Calculated properties

| formula | space group | theory | E_f [eV/atom] |
|---|---|---|---|
| indium aluminum titanium selenide In3AlTi2Se10 | Cm, no. 8 | r2SCAN+rVV10 | -0.90 |
| Pt3Se2Te | P-3m1, no. 164 | rev-vdW-DF2 | -0.28 |
| In7Se2S7 | P3m1 | r2SCAN+rVV10 | -0.70 |
| B4NSc2V | R-3m, no. 166 | r2SCAN | -1.15 |
| calcium zinc antimonide Ca3Zn3Sb4 | I-43d, no. 220 | r2SCAN | -0.70 |
| silver gold iodide AgAuI2 | Cc, no. 9 | r2SCAN | -0.17 |
| zirconium nitride Zr5N4 | I4/m, no. 87 | r2SCAN | -1.76 |
| hafnium vanadium oxide Hf3V4O16 | P-1, no. 2 | r2SCAN+U | -2.89 |
| Ba3Cu2O10PtY2 | C2/m, no. 12 | r2SCAN+U | -2.49 |
| LiCu2Ge | Fm-3m | r2SCAN | -0.17 |
| GeMn3N8ReZn3 | R3m, no. 160 | r2SCAN | -0.29 |
| rubidium magnesium manganese fluoride Rb2MgMnF6 | Fm-3m, no. 225 | r2SCAN+U | -3.30 |
| nickel(IV) oxide | P2/m, no. 10 | r2SCAN | -0.84 |
| bismuth arsenide Bi17As2 | C2/m, no. 12 | r2SCAN+rVV10 | 0.05 |
| InGaTeO6 | P321 | HSE06 | -1.47 |
| Sb4SeY5 | I4/m, no. 87 | r2SCAN | -1.54 |
| lutetium tin nitride Lu2SnN | P6_3/mmc, no. 194 | PBEsol | -1.29 |
| AsGaGe2Si4 | R3m, no. 160 | r2SCAN | -0.09 |
| Ni4SiTe2 | R-3m, no. 166 | r2SCAN | -0.29 |
| MoCu3Ga3 | R-3m | r2SCAN | -0.01 |
| intermetallic PtCu7 | Fm-3m, no. 225 | r2SCAN | -0.09 |
| potassium tungsten nitride KWN2 | P4/nmm, no. 129 | rev-vdW-DF2 | -0.51 |
| Mn3Co3Sb4Te2 | P-3m1 | r2SCAN | -0.23 |
| Pb5Bi4Ge2Te13 | P1 | r2SCAN+rVV10 | -0.28 |
| indium niobium sulfide InNb6S8 | P-3, no. 147 | r2SCAN | -1.23 |
| Sc3Ni2AuSnSb2 | P3m1 | r2SCAN | -0.90 |
| bismuth iron chromium oxide Bi8Fe5Cr3O24 | P1, no. 1 | r2SCAN+U | -1.65 |
| yttrium orthoborate | R-3c, no. 167 | HSE06 | -3.24 |
| gold silicide Au3Si2 | R-3c, no. 167 | r2SCAN | 0.15 |
| Al2GeTe | I-42d, no. 122 | r2SCAN | -0.27 |
| Ba6N2Se3 | R-3c | HSE06 | -1.45 |
| AlAsHgTe | Pmm2, no. 25 | r2SCANh | -0.36 |